Simulation summary

3C-BaOsO3, Ru_Os, 1 out of 7 by r²SCAN+D3(BJ) → density of states N(E) averaged over approximately EF ± 0.4 eV 0.331 states/eV per atom, spin polarization near EF -27.32 %, net magnetic moment of the simulation cell (spin only) 13.03 μ_B, maximum local spin moment 1.070 μ_B
trigonal BaRu2O6 (#162), Cl_O, doped with 16.7% chlorine by LDA (remark: doubtful: the average over energy may be far from the value at the Fermi level itself, and can even change the other way) → density of states N(E) averaged over approximately EF ± 0.4 eV 0.588 states/eV per atom
tetragonal Ag2Cu3 (#139), (101)-oriented surface, d_slab = 8.2 Å by r2SCAN → E_surf 1.41 J m-2
monoclinic Ge2Si2C (#8), V_Ge⁰ (next to 1 C), 50-atom supercell, referenced to the pure elements by mBEEF (remark: doubtful: it includes the strain energy of another functional's geometry) → energy of formation 2.80 eV
CsF2, (001)-cut slab, thickness ≈ 11 Å, Cl substituted for the outermost F by PBEsol (remark: doubtful: the average over energy may be far from the value at the Fermi level itself, and can even change the other way) → density of states N(E) averaged over approximately EF ± 0.2 eV 1.697 states/eV per atom
CoPd2PtNi8B4 (Cm) by r2SCAN → formation energy -0.20 eV per atom
Ca2RuCuZn6 (C2/m) by r2SCAN → formation energy -0.14 eV per atom
FeNb2O6 (C2/m), (010) surface, 7.5 Å film by r2SCAN → E_surf 0.88 J m-2
tetragonal HfMoN (#129), (101)-oriented surface, d_slab = 8.8 Å by r²SCAN+rVV10+SOC → E_surf 3.69 J m-2
monoclinic SnSSe (#10), two-dimensional structure, 1L nanosheet by rev-vdW-DF2 → ionisation energy 6.33 eV
triclinic Sn2Si4C3Ge3 (#1), Sn_Ge⁰ (next to 3 Si and 1 Sn), supercell size: 24 atoms by HSEsol → density of states N(E) averaged over approximately EF ± 0.4 eV 0.165 states/eV per atom
Zr3InC (Cmcm), Ga substituting for In, 1 in 6 by r²SCAN-L (remark: doubtful: it includes the strain energy of another functional's geometry) → substitution energy -0.41 eV